First-principles data

Compound  Space group  System  Method  Result
PdPtNi₂GeSi  P4mm  -2.4% uniaxial strain along [110], other dimensions held  r2SCAN  lowest q = 0 optical phonon frequency ν_opt (minus sign if imaginary) 92.33 cm⁻¹
ScTiAl₄  F4̄3m  -  HSE06  lowest q = 0 optical phonon frequency ν_opt (minus sign if imaginary) 144.5 cm⁻¹
rhombohedral elemental bismuth  R3̄m  -1.6% biaxial strain in the (11-20) plane  r2SCAN  lowest q = 0 optical phonon frequency ν_opt (minus sign if imaginary) 83.71 cm⁻¹
Al₂Se₂Te  I4₁md  -1.5% uniaxial strain along [100]  r2SCAN  lowest q = 0 optical phonon frequency ν_opt (minus sign if imaginary) 50.42 cm⁻¹; relative permittivity εr (electronic contribution, averaged over directions) 5.365; long-wavelength index of refraction (isotropic average) 2.316
L11 PtCu  -  +4.5% biaxial strain in the (11-20) plane  optB88-vdW  lowest q = 0 optical phonon frequency ν_opt (minus sign if imaginary) 75.65 cm⁻¹
HfTi₂N₂  Immm  at 10 GPa  PET-OMat-S (machine-learned potential)  lowest q = 0 optical phonon frequency ν_opt (minus sign if imaginary) 120.8 cm⁻¹
ordered Si₀.₅Sn₀.₅  R3m  -  PBEsol  lowest q = 0 optical phonon frequency ν_opt (minus sign if imaginary) 31.30 cm⁻¹; isotropic average of the lattice thermal conductivity tensor at 300 K 47.79 W/mK; κL (⊥ c, 300 K) 51.00 W/mK; lattice thermal conductivity parallel to c (300 K) 41.38 W/mK; lattice thermal conductivity (κxx + κyy + κzz)/3 at 300 K with one isotope per element 55.64 W/mK
gallium orthoniobate (GaNbO₄)  C2/m  -  r2SCAN  lowest q = 0 optical phonon frequency ν_opt (minus sign if imaginary) 110.8 cm⁻¹; relative permittivity εr (electronic contribution, averaged over directions) 4.213; long-wavelength index of refraction (isotropic average) 2.053
GeSi6C  P3m1  -  SG4  lowest q = 0 optical phonon frequency ν_opt (minus sign if imaginary) 54.08 cm⁻¹
Ti4C2GeZn  P-6m2  -  SevenNet-l3i5 (machine-learned potential)  lowest q = 0 optical phonon frequency ν_opt (minus sign if imaginary) 76.93 cm⁻¹
La₂Co₂I  P6̄m2  -  MACE-MPA-0 (machine-learned potential)  lowest q = 0 optical phonon frequency ν_opt (minus sign if imaginary) 49.42 cm⁻¹
Ag₃BiS₄  I4̄2m  -  r2SCAN  lowest q = 0 optical phonon frequency ν_opt (minus sign if imaginary) 31.85 cm⁻¹